Mg2HgZnS4 (magnesium mercury zinc sulfide) (P3m1) by PET-OMat-S (machine-learned potential) -> C44 18.00 GPa, Poisson's ratio (Voigt–Reuss–Hill average) 0.339, polycrystalline longitudinal sound velocity 4.589 km s⁻¹, isotropic aggregate VS 2.265 km s⁻¹, ΘD (elastic) 265.1 K